At the PBEsol level, monoclinic Ag2Ga2GeO6 (space group No. 12) (under 6 GPa pressure) shows a lowest ω_opt(Γ) (< 0 if imaginary) of 59.99 cm⁻¹.
At the MACE-MPA-0 (machine-learned potential) level, In4AlGaP4Sb2 (space group P1) (on the lattice of In4AlGaAs4Sb2) shows a lowest ω_opt(Γ) (< 0 if imaginary) of 48.44 cm⁻¹.
According to HSE06, L21 AlNbRu2 (biaxially strained by +0.5% in the (001) plane) has a lowest ω_opt(Γ) (< 0 if imaginary) of 206.4 cm⁻¹.
At the PBEsol level, tetragonal AlB2N3 (space group No. 115) (biaxially strained by +0.5% in the (001) plane) shows a lowest ω_opt(Γ) (< 0 if imaginary) of 192.2 cm⁻¹.